Computed values

Formula; Case; Method; Remark; Result
a-Al₂O₃ with an OH site density of 7.2 sites/nm²; reaction O-H* + MoO2Br2 → O-MoO2Br* + HBr, 1.11 nm² cell; optB88-vdW//r2SCAN+rVV10; "r2SCAN+rVV10 missed its lab check on barriers; includes a surface proton's move; one patch of a glass that a learned potential made; other bonds change too; the slab has a lower form"; surface reaction barrier starting from the adsorbed state 0.69 eV
OH-functionalized amorphous SiO₂ at 4.1 OH/nm²; "etch step (*O)2SiCl2 + HCl(g) → (*O)SiCl3 + *OH (HCl breaking the Si-O back bond; once the site has reacted with 1 HCl), at the Si that starts bonded to O at 1.60, O at 1.61, Cl at 2.03 and Cl at 2.04 Å, whose 1.61 Å bond breaks, 1.45 nm² cell"; rev-vdW-DF2//r2SCAN+rVV10; "r2SCAN+rVV10 missed its lab check on barriers; one patch of a glass that a learned potential made; one site of one small amorphous model; the surface is metastable, as it has a lower form"; "E_act (adsorbed reactants → TS) 1.30 eV; ΔE‡ measured from the separated reactants 0.91 eV; activation energy of the reverse reaction 1.09 eV"